[r²SCAN] interfacial O in the Cu(111)/Si3N4(0001) coincidence interface (beta polymorph of Si3N4), 1 solute per 0.50 nm², 9:1 surface unit cell match, twist angle 0°, Si3N4 strain -0.3% and -0.3% (remark: not checked against measurements; an idealized interface, with no sites tried inside the Si3N4; the conductor would break within itself first; the fracture surfaces are metastable): free-surface segregation energy from an interstitial site in bulk Cu (negative if bound), solute on the Cu fracture surface = -2.56 eV